Task: estimate the HSE06 result for vanadium replacing aluminum in α-Al2O3 [#167] (charge +1, spin 1/2, about C1 symmetry, nucleus: Al with 6 O at 1.83 to 2.00 Å, 2.83 Å from the atom with the most spin) (remark: the isotropic part lacks core polarization).
Answer: smallest-magnitude principal value of the ²⁷Al hyperfine tensor 12.0 MHz, ²⁷Al principal hyperfine constant Aii (middle in magnitude) 12.2 MHz and largest-magnitude principal value of the ²⁷Al hyperfine tensor 15.6 MHz

Q: What does HSE06 give for a nearest-neighbor Sc_Al–Be_Al pair in wurtzite AlN [#186] (charge 0, spin 1/2, about C1 symmetry, nucleus: Al with 4 N at 1.87 to 1.90 Å, 1.88 Å from the atom with the most spin, the lower in isotropic coupling's size of 2 such) (remark: the isotropic part lacks core polarization)?
A: The smallest-magnitude principal value of the ²⁷Al hyperfine tensor is -25.5 MHz, the ²⁷Al principal hyperfine constant Aii (middle in magnitude) is -28.3 MHz and the largest-magnitude principal value of the ²⁷Al hyperfine tensor is -29.1 MHz.

Q: What does HSE06 give for a nearest-neighbor Hf_Ge–Al_Ge pair in α-quartz GeO2 [#152] (charge 0, spin 1/2, about C1 symmetry, nucleus: Al with 4 O at 1.71 to 1.81 Å, part of the defect, 1.81 Å from the atom with the most spin) (remark: HSE06, which gave the structure, may spread the hole too far; the isotropic part lacks core polarization)?
A: The smallest-magnitude principal value of the ²⁷Al hyperfine tensor is -27.9 MHz, the ²⁷Al principal hyperfine constant Aii (middle in magnitude) is -29.9 MHz and the largest-magnitude principal value of the ²⁷Al hyperfine tensor is -30.3 MHz.

Q: What does HSE06 give for a nearest-neighbor Ca_Ga–Al_Ga pair in monoclinic Ga2O3 (charge +1, spin 1, on the Ga site with 6 O at a mean 2.00 Å and the Ga site with 6 O at a mean 2.00 Å, about C1 symmetry, nucleus: Al with 6 O at 1.88 to 1.96 Å, part of the defect, 5.24 Å from the atom with the most spin) (remark: the isotropic part lacks core polarization)?
A: The smallest-magnitude principal value of the ²⁷Al hyperfine tensor is -7.10 MHz, the ²⁷Al principal hyperfine constant Aii (middle in magnitude) is -8.92 MHz and the largest-magnitude principal value of the ²⁷Al hyperfine tensor is -9.04 MHz.

Q: What does HSE06 give for a nearest-neighbor N_O–Al_Si pair in sinoite (Si2N2O) (charge 0, spin 1, about C1 symmetry, nucleus: Al with 4 N at 1.78 to 1.88 Å, part of the defect, 1.88 Å from the atom with the most spin) (remark: the isotropic part lacks core polarization)?
A: The smallest-magnitude principal value of the ²⁷Al hyperfine tensor is -17.6 MHz, the ²⁷Al principal hyperfine constant Aii (middle in magnitude) is -21.0 MHz and the largest-magnitude principal value of the ²⁷Al hyperfine tensor is -21.1 MHz.

Task: estimate the HSE06 result for a nearest-neighbor F_i–Al_Si pair in 4H-SiC (4H polytype, charge -1, spin 1/2, on the hexagonal site of Si, about C1 symmetry, nucleus: Al with 1 F at 1.77 Å and 3 C at 1.94 to 1.99 Å, part of the defect, 2.44 Å from the atom with the most spin) (remark: this charge is never the stable one; the isotropic part lacks core polarization).
Answer: smallest-magnitude principal value of the ²⁷Al hyperfine tensor -3.25 MHz, ²⁷Al principal hyperfine constant Aii (middle in magnitude) -22.7 MHz and largest-magnitude principal value of the ²⁷Al hyperfine tensor -23.2 MHz

Q: What does HSE06 give for a nearest-neighbor Vac_O–Al_Zr pair in baddeleyite (ZrO2) (charge +2, spin 1/2, on the O site with 3 Zr at a mean 2.09 Å, about C1 symmetry, nucleus: Al with 5 O at 1.85 to 1.91 Å, part of the defect, 1.86 Å from the atom with the most spin) (remark: the isotropic part lacks core polarization)?
A: The smallest-magnitude principal value of the ²⁷Al hyperfine tensor is -26.4 MHz, the ²⁷Al principal hyperfine constant Aii (middle in magnitude) is -29.9 MHz and the largest-magnitude principal value of the ²⁷Al hyperfine tensor is -30.6 MHz.

Task: estimate the HSE06 result for a nearest-neighbor Si_Hf–Al_Si pair in hafnon (HfSiO4) (charge -2, spin 1/2, about C1 symmetry, nucleus: Al with 4 O at 1.72 to 1.75 Å, part of the defect, 3.34 Å from the atom with the most spin) (remark: the isotropic part lacks core polarization).
Answer: smallest-magnitude principal value of the ²⁷Al hyperfine tensor 0.77 MHz, ²⁷Al principal hyperfine constant Aii (middle in magnitude) 1.06 MHz and largest-magnitude principal value of the ²⁷Al hyperfine tensor 2.89 MHz